We ran r2SCAN+rVV10 on a Si atom (in C2H6ClSi; bonded to 2 C and Cl, and to Rh of the surface) of reacted SiMe2Cl2 (split into C2H6ClSi (on Rh) and Cl (on Rh)) on pristine Rh(111) (coverage = 1.01/nm2) (remark: other products may be lower) and found that its d_min(Si–C) is 1.87 Å, its maximum Si–C bond length is 1.88 Å, its length of the Si–Cl bond is 2.22 Å, its Si–Rh bond length to the surface is 2.28 Å and its vertical distance above the highest heavy atom of the adsorbate-free surface is 2.3 Å.
When the reaction MoCp2H2 → MoH(C5H5)2* + H* (MoCp2H2 = bis(cyclopentadienyl)dihydridomolybdenum) on native oxide of molybdenum, modeled as amorphous MoO3 with 4.1 OH per nm² (surface cell area 1.46 nm²) is calculated with rev-vdW-DF2//r2SCAN+rVV10 (remark: not checked against measurements; one patch of a glass that a learned potential made), the ΔE_rxn (separated reactants → adsorbed products) is -0.81 eV.
When the reaction O-H* + Hf(NMe2)4 → O-Hf(NMe2)3* + HNMe2 (Hf(NMe2)4 = tetrakis(dimethylamido)hafnium) at a full inhibitor layer of butylphosphonic acid (bound by BuPO3H2 + OH* → PC4H10O3* + H2O; 4.5 per nm²) on hydroxylated ZrO2(-111) in the monoclinic phase, with 4.5 bridging OH/nm² (surface cell area 1.33 nm²) is calculated with HSE06-D3(BJ)//r2SCAN+rVV10 (remark: not checked against measurements; from a constrained structure, not a true saddle; the reference layer relaxed to a lower form), the transition-state energy relative to the separated reactants is 10.51 eV, the activation energy from the adsorbed state is 11.25 eV and the inhibitor-induced shift in transition-state energy (inhibited minus uninhibited surface, each at its best site) is 13.22 eV.
When the reaction O-H* + Hf(MeCp)2Me2 → O-Hf(MeCp)2Me* + CH4 (Hf(MeCp)2Me2 = dimethylbis(methylcyclopentadienyl)hafnium) at a full inhibitor layer of acetic acid (bound by AcOH + OH* → C2H3O2* + H2O; 3.4 per nm²) on a-SiO2 (4.1 OH/nm²) (1.45 nm² surface unit cell, gas-phase pressure of 10 Pa) is calculated with transition-state theory on r2SCAN+rVV10 (remark: not checked against measurements; a spectator ligand has slipped on or left its metal; one patch of a glass that a learned potential made; the slab has a lower form; with estimated vibrations), the log₁₀ of the net reaction rate per surface site (s⁻¹) at 150 °C, side reactions ignored is -11.2, the log₁₀ of the net reaction rate per surface site (s⁻¹) at 250 °C, side reactions ignored is -9.5 and the log₁₀ of the net reaction rate per surface site (s⁻¹) at 350 °C, side reactions ignored is -8.3.
We ran PBEsol + Boltzmann transport with a constant mean free path on Heusler Zn2AuCu in Fm-3m, #225 (r²SCAN geometry) (remark: not checked against measurements; the lattice has imaginary phonons at 295 K in one or more functionals) and found that its orbital MR (B ⊥ I, Bλ = 100 T nm, three-axis average) is 0.52 %, its orbital MR (B ⊥ I, Bλ = 1000 T nm, three-axis average) is 18 %, its relative resistivity change from orbital motion in a longitudinal magnetic field, averaged over three axes at Bℓ = 100 T nm is 0.24 % and its relative resistivity change from orbital motion in a longitudinal magnetic field, averaged over three axes at Bℓ = 1000 T nm is 8.9 %.
We ran harmonic transition-state theory on RPBE//rev-vdW-DF2 on the surface reaction CHC(ads) + O(ads) → C2(ads) + OH(ads) on Co(0001) and found that its common logarithm of the rate constant of the forward reaction in s⁻¹ per site, at 200 °C and unit coverages is -1.7, its common logarithm of the rate constant of the forward reaction in s⁻¹ per site, at 300 °C and unit coverages is 0.9, its common logarithm of the rate constant of the forward reaction in s⁻¹ per site, at 400 °C and unit coverages is 2.8 and its base-10 logarithm of the per-site reverse rate constant in s⁻¹ at 300 °C and unit coverages is 7.4.
We ran r2SCAN+rVV10 on rescaled rev-vdW-DF2 geometries on Cu_Si in ZrSi2(021) (Si termination, depth 0.4 Å) (axes c < a < b, Cu relaxes off the site) (remark: the same calculation in rev-vdW-DF2 missed its lab check on pure metals) and found that its substitution energy of Cu for Si relative to bulk Cu and bulk Si is -0.11 eV and its E_segr from a like site at 5.3 Å depth to this site (negative if exothermic) is -1.21 eV.
When B(CH3)3 + Zn(C2H5)2 → B(CH2CH3)(CH3)2 + Zn(C2H5)(CH3) (gas-phase ligand exchange) is calculated with PW6B95-D3(BJ)//ωB97X-D3(BJ) (remark: not checked against measurements), the relative enthalpy ΔH of the singlet TS in step 2 of 2 at 298 K (separated reactants as zero) is 5.1 kJ/mol.
We ran r2SCAN+rVV10 on H2O adsorbed on a full inhibitor layer of acetylacetone (enol) (bound by Hacac + OH* → C5H7O2* + H2O; 2.8 per nm²) on Cu2O(100) with 5.6 bridging OH per nm² (a model of copper's native oxide) (1.43 nm² cell) and found that its change in the cell's dipole moment on adsorption (positive if its positive end points outward) is -0.12 e Å, its adsorption-energy ZPE correction is 0.11 eV and its adsorption entropy ΔS_ads at 250 °C and 1 bar, harmonic approximation is -150 J/(mol K).
We ran r²SCAN on the fcc Au(111) / bcc W(110) junction (listed from the bottom up, matched at 14:15 surface cells, strained by up to 1.3%, close-packed rows parallel) (remark: an idealized interface) and found that its interfacial spacing for tungsten on top of gold is 2.35 Å and its Au–W distance of closest approach at the interface with W on top of Au is 2.77 Å.
When AlMe2Cl adsorbed on Pt(111), with a quarter layer of O in fcc hollows (2×2) (undissociated, 0.94 molecules/nm²) is calculated with r2SCAN+rVV10 (remark: not checked against measurements; at best metastable, as a reacted form is lower in r2SCAN+rVV10), the adsorption energy referenced to ½ [Me2AlCl]2 is -1.22 eV.
When substitutional Ti on the Si sublattice paired with a single Si vacancy in orthorhombic TiSi in Pnma, #62 is calculated with r²SCAN (remark: this method missed its lab check on diffusion in compounds; uses lower magnetic states in which it wasn't relaxed), the b-axis migration barrier is 1.56 eV and the activation energy for diffusion along b (formation + migration), stoichiometric crystal at 300 °C is 6.38 eV.
We ran r2SCAN+rVV10 on rescaled rev-vdW-DF2 geometries on Ti in place of one Si atom in the top plane of the Si-terminated tetragonal WSi2(112) surface (remark: the same calculation in rev-vdW-DF2 missed its lab check on pure metals) and found that its substitution energy of Ti for Si relative to bulk Ti and bulk Si is -0.20 eV and its E_segr from a like site at 4.4 Å depth to this site (negative if exothermic) is -0.77 eV.
We ran HSE06 on S on Se's site in free-standing monolayer SnSe (puckered) and found that its stable charge state at midgap Fermi level is 0.00 e and its sole stable charge state is 0.00 e.
When Al,Sc-codoped m-Hf0.5Zr0.5O2 (P21/c), 6.25% Al and 6.25% Sc per cation site, compensating V_O on 3.12% of O sites (0 GPa, Hf14Zr14Al2Sc2O62 quasirandom supercell, single configuration) is calculated with PBEsol (remark: not checked against measurements; a more distorted form of the stress-free polar phase is lower), the ΔE relative to the polar Pca2_1 phase is -53.4 meV per formula unit.
We ran transition-state theory on optB88-vdW//r2SCAN+rVV10 (no better than guessing on published processes) on the initial uptake of tricarbonyl(trimethylenemethane)ruthenium after the inhibitor 3-hexyne (100 Pa; a full layer wherever it stays) on clean Ru(0001) vs. amorphous TiO2 with 4.1 OH/nm² (precursor pressure of 10 Pa) (remark: r2SCAN+rVV10 missed its lab check on sticking probabilities; first steps on ideal surfaces, not a film's selectivity; one patch of a glass that a learned potential made; the limits are for a further step that takes 1 s or no time; this approach missed its lab check on selectivity; uptake on Ru(0001) is rough; uptake on TiO2 is rough) and found that its lower bound on log10 of the ratio of uptake rates, Ru(0001) to TiO2, at 350 °C is -10.4 and its upper limit of log10 of the uptake rate on Ru(0001) over that on TiO2 at 350 °C is -8.4.
We ran transition-state theory on rev-vdW-DF2//r2SCAN+rVV10 on HfI4 adsorbed on a full inhibitor layer of trimethoxy(propyl)silane (bound by Si(nPr)(OMe)3 → SiC6H15O3* + ½ H2; 1.9 per nm²), less one molecule per cell, on bare Ru(0001) surface (1.57 nm² surface unit cell, gas-phase pressure of 10 Pa) (remark: not checked against measurements; with estimated vibrations) and found that its log10 of the equilibrium site occupancy (fraction of sites) by the intact molecule at 250 °C, neglecting reactions is 0.0.
When the gas-phase dissociative ionization e⁻ + RhCp(CO)(NCMe) → RhCp(NCMe)⁺ + CO + 2 e⁻ (NCMe: acetonitrile) is calculated with ωB97M-V//ωB97X-D3(BJ) (remark: not checked against measurements; far from the other functionals), the thermochemical threshold at 0 K is 7.52 eV.
We ran PBEsol on r2SCAN geometries on B at an Ta site in a-Ta2N (site-averaged) (remark: not checked against measurements; a learned potential made the glass) and found that its energy of substitution with B and Ta chemical potentials taken from the bulk elements is 1.31 eV.
When the reaction PH3(g) → PH2* + H* (dissociative adsorption) at the two atoms of one dimer (bare Si and bare Si) on bare Si0.75Ge0.25(001)-2×1 surface (2.41 nm² supercell) is calculated with transition-state theory on RPBE//r2SCAN+rVV10 (remark: r2SCAN+rVV10 missed its lab check on barriers; one random arrangement of the alloy), the log10 of the rate coefficient in s⁻¹ for crossing the barrier out of the adsorbed state at 800 °C is 9.2 and the log10 of the rate coefficient in s⁻¹ for crossing the barrier out of the adsorbed state at 1000 °C is 9.7.
We ran r2SCAN-D4/SMD//B3LYP-D4 with 12 explicit outer waters on the aqueous acid–base equilibrium [ReO2(O2)(OH)(H2O)] ⇌ [ReO3(O2)]⁻ + H⁺ + H2O (ligand, in any protonation state: peroxide) (remark: the same calculation in ωB97M-V/SMD missed its lab check; the method's mean absolute error on like measurements is 2.6 log units; a species may have a lower form; a species often fell apart among outer waters) and found that its pK_a at 25 °C is -2.1.
When the reaction PH3 → PH2* + H* (with the H going to the surface's O) on a-Al2O3 (7.2 OH/nm²) (surface cell area 1.11 nm²) is calculated with r2SCAN+rVV10 (remark: this method missed its lab check on barriers; one patch of a glass that a learned potential made; other bonds change too; the slab has a lower form), the transition-state energy relative to the separated reactants is 0.82 eV.
We ran rev-vdW-DF2 on the reaction Cu(dmap)2(g) + 2 Al(CH3CH(CH2)CH3)3(g) → CuAl2(s) + Hdmap(g) + CH3N(CH3)CH2C(CH3)O(g) + 6 CH3C(CH2)CH3(g) + 3 H2(g) (Hdmap: 1-dimethylamino-2-propanol, dmap: 1-dimethylamino-2-propoxide) (remark: this method missed its lab check, putting depositions too far uphill) and found that its reaction energy (electronic) is 3.06 eV, its thermodynamic driving force as ΔG of reaction at 200 °C, each gas at 1 bar is -3.82 eV, its thermodynamic driving force as ΔG of reaction at 300 °C, each gas at 1 bar is -5.06 eV and its thermodynamic driving force as ΔG of reaction at 400 °C, each gas at 1 bar is -6.30 eV.
When solid Ga(BH4)(Me)2 (molecular crystal, space group P212121, 4 formula units per primitive cell) is calculated with rev-vdW-DF2 (remark: this method missed its lab check on differences between like compounds), the vibrational zero-point energy of the vapour relative to the solid is -4.7 kJ/mol.
When a tetragonal P4mm PbTiO3(001) ferroelectric capacitor with V(001) electrodes under short-circuit boundary conditions (17 cation planes with TiO2 outermost, V in the bcc structure strained to the film's in-plane cell, sharp-interface monodomain model) is calculated with r2SCAN+rVV10 (remark: not checked against measurements; the electrode is strained by up to 7.9%; sensitive to the k-mesh; carriers spilled into the film in r2SCAN+rVV10, so barriers and fields reflect a pinned band edge, not the interface), the out-of-plane electric field in the film (negative when opposite to the polarization) is -0.8 MV/cm.
We ran RPBE on PBEsol geometries on the 1/2⟨110⟩{001} edge dislocation in cubic Al in Fm-3m, #225 (Burgers vector 1/2⟨110⟩, line along ⟨110⟩, glide plane (001), core structure: spread on (001), dipole array with cores 42 Å apart) (remark: not checked against measurements; the shear moduli aren't converged) and found that its core energy above that of the lowest structure in PBEsol is 0.028 eV/Å.
When a surface Ni atom (bonded to 6 Al and 4 Ni, and to 2 C of the adsorbate; 0.1 Å above the adsorbate-free surface's top heavy atom; one of 2 alike) beside intact adsorbed CpH on clean (110)-oriented NiAl surface (coverage = 1.08/nm2) is calculated with RPBE ΔSCF on r2SCAN+rVV10 geometries (remark: its lab check passed, but had no case like this), the Ni 2p3/2 binding energy (referenced to the Fermi level, calibrated to one measured line) is 853.00 eV and the ΔBE(Ni 2p3/2) vs. the substrate peak is 0.13 eV.
When monoclinic (P21/c) HfO2 with Ti on 6.25% of the cation sites (clamped to the polar phase's (111) plane at -1% biaxial strain, in its own lowest orientation, one quasi-random Hf30Ti2O64 cell) is calculated with r²SCAN (remark: not checked against measurements; the monoclinic phase is strongly distorted), the energy relative to the polar orthorhombic Pca2_1 film is -5.7 meV per formula unit.
We ran r2SCAN+rVV10 on a 4-layer stack of InSe in AbbA BccB CaaC AbbA stacking (sites lettered from the bottom, anions in capitals, in an applied vertical field D/ε0, positive upward, atoms held fixed) (remark: not checked against measurements) and found that its electronic polarizability per area α⊥/ε_0 (from the slope of the potential step versus applied field) is 28.88 Å.
When a Zn atom (neighbours O at 1.98, 2.12, 2.14 and 2.20 Å; H at 1.64 Å; nearest metal Zn at 2.69 Å; 1.64 Å from the defect) at an O vacancy holding one H (charge -1; as H on metal; the missing O was bonded to 1 In, 1 Ga and 2 Zn; nearest metals Zn at 1.9 Å, Zn at 2.1 Å, In at 2.7 Å, Ga at 2.7 Å and Zn at 3.1 Å) in glassy InGaZnO4 is calculated with LAK on r2SCAN geometries (remark: such values missed their lab check; a learned potential made the glass; metals trap two of the electrons, and in HSE06 such forms are almost never as stable as charge +1), the electric quadrupole interaction constant C_Q(⁶⁷Zn) is 26.1 MHz and the ηQ is 0.24.
When wurtzite Zn0.67Mg0.33O doped with 8.33% Sr on the cation sites (cell relaxed to zero stress, single Zn28Mg16Sr4O48 SQS, all units switched together via the layered hexagonal phase) is calculated with r2SCAN+rVV10, the transition-state cell volume normalized per cation site is 23.63 Å³, the c/a ratio at the saddle point is 1.292 and the calculated energy gap (at the transition state) is 2.03 eV.
When the gas-phase dissociative electron attachment e⁻ + SiMe2(OH)2 → SiMe2(OH) + OH⁻ is calculated with B2GP-PLYP-D3(BJ)//ωB97X-D3(BJ) (remark: not checked against measurements), the thermochemical threshold at 0 K is 3.95 eV.